Calculated properties

Task: estimate the r²SCAN+rVV10 result for the (100) surface of K2PtBr4 (potassium tetrabromoplatinate) [#123] (terminated by half a plane of K, with 2 Br beneath, from the bulk band edges).
Answer: conduction band minimum below the vacuum level 2.89 eV

Task: estimate the DFT (r2SCAN) result for the (100) surface of NiCoCr4S8 [#216] (Cr2S4-terminated, with Co, Cr2S4 and Ni beneath, from the bulk band edges).
Answer: conduction band minimum below the vacuum level 5.73 eV

Q: What does hybrid DFT (HSE06) give for the (0001) surface of SrRh2O6 [P-31m] (ending in half a plane of Sr over 3 O, from the bulk band edges)?
A: The conduction band minimum below the vacuum level is 3.16 eV.

Task: estimate the hybrid DFT (HSE06) result for the (001) surface of In4GeSb2Te [I-42m] (ending in half a plane of Sb over 2 In, from the bulk band edges).
Answer: conduction band minimum below the vacuum level 4.55 eV